tetragonal MgBeTe<sub>2</sub> in #122, interstitial H (H<sub>i</sub>) / the study of a defect (r2SCAN+rVV10, against HSE06's band edges) / defect formation enthalpy at mid-gap E<sub>F</sub> under the growth conditions most favourable to the defect 1.53 eV
monoclinic Cu<sub>2</sub>HgSiTe<sub>2</sub>S<sub>2</sub> in #5, interstitial Ni (Ni<sub>i</sub>) / the study of a defect (r2SCAN, against HSE06's band edges) / defect formation enthalpy at mid-gap E<sub>F</sub> under the growth conditions most favourable to the defect 1.70 eV / formation energy of the interstitial with the Fermi level at midgap, referenced to the pure element 1.03 eV
orthorhombic RbNa<sub>2</sub>Bi in #59, interstitial O (O<sub>i</sub>) / the study of a defect (r2SCAN+rVV10, against HSE06's band edges) / defect formation enthalpy at mid-gap E<sub>F</sub> under the growth conditions most favourable to the defect 0.67 eV / formation energy of the interstitial with the Fermi level at midgap, referenced to the pure element -2.44 eV
cubic ordered Mg<sub>0.75</sub>Hg<sub>0.25</sub>Te in #215, Na incorporated on the Hg sublattice (Na<sub>Hg</sub>) / the study of a defect (r2SCAN+rVV10, against HSE06's band edges, with one trapped carrier's self-interaction removed) / defect formation enthalpy at mid-gap E<sub>F</sub> under the growth conditions most favourable to the defect 0.64 eV
beta-MgMoO<sub>4</sub> in #12, interstitial Si (Si<sub>i</sub>) / the study of a defect (r2SCAN, against HSE06's band edges) / defect formation enthalpy at mid-gap E<sub>F</sub> under the growth conditions most favourable to the defect 2.65 eV / formation energy of the interstitial with the Fermi level at midgap, referenced to the pure element -1.78 eV
orthorhombic ZnGeN<sub>2</sub>, interstitial Cu (Cu<sub>i</sub>) / the study of a defect (r2SCAN, against HSE06's band edges) / defect formation enthalpy at mid-gap E<sub>F</sub> under the growth conditions most favourable to the defect 3.81 eV / mid-gap formation enthalpy ΔH<sub>f</sub> of the Cu interstitial (Δμ_Cu = 0 relative to the element) 3.43 eV
orthorhombic BaGa<sub>2</sub>Sb<sub>2</sub> in #62, interstitial C (C<sub>i</sub>) / the study of a defect (r2SCAN+rVV10, against HSE06's band edges) / defect formation enthalpy at mid-gap E<sub>F</sub> under the growth conditions most favourable to the defect 3.22 eV / formation energy of the interstitial with the Fermi level at midgap, referenced to the pure element 3.22 eV
CaSi2B2O8 in Pnma, interstitial Na / the study of a defect (r2SCAN, against HSE06's band edges) / defect formation enthalpy at mid-gap E<sub>F</sub> under the growth conditions most favourable to the defect 0.86 eV / formation energy of the interstitial with the Fermi level at midgap, referenced to the pure element -0.25 eV